Simulation summary

formula & space group & case & theory & remark & surface energy σ [J m-2] \\
\hline
YB$_{2}$C & #55 & (010) slab, 6.8 Å film & r²SCAN & - & 2.4 \\
NbRu$_{2}$RhAl$_{2}$ & #99 & (110) slab, 4.3 Å film & GAM & doubtful: it includes the strain energy of another functional's geometry & 2.5 \\
Fe$_{2}$Zr$_{3}$Si$_{4}$ & #12 & (010) slab, 3.9 Å film & SevenNet-0 (machine-learned potential) & - & 2.1 \\
Hf$_{3}$Te & #82 & (110) slab, 7.9 Å film & r²SCAN & - & 1.1 \\
CsRbAuCl & R3m & (11-20) surface, 12.0 Å film & PBEsol & - & 0.2 \\
Pd$_{2}$Au$_{2}$AgCu$_{2}$ & #12 & (001) slab, 17.7 Å film & r²SCAN & - & 1.4 \\
La$_{2}$GaAl$_{5}$ & #38 & (010) slab, 16.5 Å film & PBEsol & - & 1.3 \\
Cu$_{6}$InSn & #187 & (11$\bar{2}$0) slab, 8.1 Å film & HSE06 & doubtful: it includes the strain energy of another functional's geometry & 1.1 \\
YPtZnAl$_{2}$ & #107 & (100) slab, 12.2 Å film & HSE06 & doubtful: it includes the strain energy of another functional's geometry & 1.5 \\
Ti$_{5}$Ru$_{4}$Pd & #123 & (110) slab, 8.7 Å film & r²SCAN & - & 2.3 \\
Ag$_{4}$Al$_{3}$ & #166 & (11$\bar{2}$0) slab, 4.3 Å film & EAM (force field) & - & 1.1 \\
Cu$_{4}$As & #87 & (110) slab, 12.3 Å film & N12 & - & 1.4 \\
Co5Ga4Al & P4/mmm & (110) surface, 6.0 Å film & PET-OMat-S (machine-learned potential) & - & 1.5 \\
Cr$_{3}$Si$_{4}$ & #139 & (110) slab, 8.5 Å film & LDA & doubtful: it includes the strain energy of another functional's geometry & 2.2 \\
CaLa$_{3}$Pt$_{2}$ & #26 & (110) slab, 13.0 Å film & SG4 & doubtful: it includes the strain energy of another functional's geometry & 0.9 \\
Nb3Mo2Ru & Cmmm & (010) surface, 13.5 Å film & PBEsol & - & 2.7 \\